Boltzmann equation in r2SCAN gives stannite-type CdCu2SiTe4 a ratio of coherence conductivity κc to total lattice thermal conductivity κL at 300 K (BTE with the r2SCAN functional) of 1.96 %, an anisotropy factor κ_lat(max)/κ_lat(min) at T = 300 K from the BTE with the r2SCAN meta-GGA of 1.28, a κ_lat along the lowest-conductivity axis (T = 300 K, BTE, r²SCAN) of 4.12 W/m-K, a mean phonon Γ/ω at 300 K (r2SCAN BTE) of 1.50 % and a mean phonon thermal conductivity at 300 K calculated with the r2SCAN functional of 4.89 W/m-K.

Boltzmann equation in r2SCAN predicts that MgO3Sn2 (Pnma) has a ratio of coherence conductivity κc to total lattice thermal conductivity κL at 300 K (BTE with the r2SCAN functional) of 8.94 %, an anisotropy factor κ_lat(max)/κ_lat(min) at T = 300 K from the BTE with the r2SCAN meta-GGA of 2.29, a κ_lat along the lowest-conductivity axis (T = 300 K, BTE, r²SCAN) of 2.76 W/m-K, a mean phonon Γ/ω at 300 K (r2SCAN BTE) of 2.98 % and a Tr(κL)/3 at 300 K from DFT (r2SCAN) and the Boltzmann transport equation of 4.02 W/m-K.

Boltzmann equation in r2SCAN+rVV10 gives kyanite (Al2O5Si) a ratio of coherence conductivity κc to total lattice thermal conductivity κL at 300 K (BTE with the r2SCAN functional) of 3.17 %, an anisotropy factor κ_lat(max)/κ_lat(min) at T = 300 K from the BTE with the r2SCAN meta-GGA of 1.24, a κ_lat along the lowest-conductivity axis (T = 300 K, BTE, r²SCAN) of 23.49 W/m-K, a mean phonon Γ/ω at 300 K (r2SCAN BTE) of 0.72 % and an average lattice thermal conductivity at 300 K (r2SCAN+rVV10) of 25.5 W/m-K. Experiment gives Al2O5Si (P-1) a thermal conductivity of 14.2 W/(m K) (kyanite, polycrystal, 298 K).

Boltzmann equation in r2SCAN predicts that zabuyelite (Li2CO3) (C2/c) has a ratio of coherence conductivity κc to total lattice thermal conductivity κL at 300 K (BTE with the r2SCAN functional) of 6.36 %, an anisotropy factor κ_lat(max)/κ_lat(min) at T = 300 K from the BTE with the r2SCAN meta-GGA of 2.17, a κ_lat along the lowest-conductivity axis (T = 300 K, BTE, r²SCAN) of 4.30 W/m-K, a mean phonon Γ/ω at 300 K (r2SCAN BTE) of 3.51 % and a mean phonon thermal conductivity at 300 K calculated with the r2SCAN functional of 6.85 W/m-K. In experiments on it, the thermal conductivity is 1.463 W/(m K) (solid).

Boltzmann equation in r2SCAN predicts that rocksalt NY (Fm-3m) has a ratio of coherence conductivity κc to total lattice thermal conductivity κL at 300 K (BTE with the r2SCAN functional) of 0.74 %, an anisotropy factor κ_lat(max)/κ_lat(min) at T = 300 K from the BTE with the r2SCAN meta-GGA of 1.00, a κ_lat along the lowest-conductivity axis (T = 300 K, BTE, r²SCAN) of 21.26 W/m-K, a mean phonon Γ/ω at 300 K (r2SCAN BTE) of 1.77 %, a Tr(κL)/3 at 300 K from DFT (r2SCAN) and the Boltzmann transport equation of 21.26 W/m-K and an isotropically averaged lattice contribution to the thermal conductivity for a crystallite size of 50 nm at 300 K (DFT, r2SCAN) of 11.1 W/m-K.

Boltzmann equation in r2SCAN gives scheelite-type BaO4W a ratio of coherence conductivity κc to total lattice thermal conductivity κL at 300 K (BTE with the r2SCAN functional) of 8.52 %, an anisotropy factor κ_lat(max)/κ_lat(min) at T = 300 K from the BTE with the r2SCAN meta-GGA of 1.19, a r2SCAN phonon thermal conductivity κph in the direction of poorest heat conduction at 300 K of 2.23 W/m-K, a mean phonon Γ/ω at 300 K (r2SCAN BTE) of 2.42 % and a Tr(κL)/3 at 300 K from DFT (r2SCAN) and the Boltzmann transport equation of 2.50 W/m-K. Measurements on it find a thermal conductivity of 3 W/(m K) (tetragonal).

Boltzmann equation in r2SCAN gives Mn2O5Y (Pbam) a ratio of coherence conductivity κc to total lattice thermal conductivity κL at 300 K (BTE with the r2SCAN functional) of 3.57 % and a mean phonon Γ/ω at 300 K (r2SCAN BTE) of 1.09 %.

Boltzmann equation in r2SCAN predicts that O8SnW2 (P2/c) has a ratio of coherence conductivity κc to total lattice thermal conductivity κL at 300 K (BTE with the r2SCAN functional) of 3.44 %, an anisotropy factor κ_lat(max)/κ_lat(min) at T = 300 K from the BTE with the r2SCAN meta-GGA of 1.42, a κ_lat along the lowest-conductivity axis (T = 300 K, BTE, r²SCAN) of 7.73 W/m-K, a mean phonon Γ/ω at 300 K (r2SCAN BTE) of 1.35 % and a Tr(κL)/3 at 300 K from DFT (r2SCAN) and the Boltzmann transport equation of 9.05 W/m-K.